First-principles data

When F on O's site next to Sr on Hf's site in monoclinic HfO2 (P21/c) (charge 0, spin 1/2, on the O site with 3 Hf at a mean 2.08 Å, about C1 symmetry) is calculated with r2SCAN on HSE06 geometries (remark: this charge is never the stable one), the net spin on all the F atoms is 0.00 electrons, the net spin on all the Hf atoms is -0.02 electrons, the net spin on all the O atoms is 1.01 electrons and the net spin on all the Sr atoms is 0.02 electrons.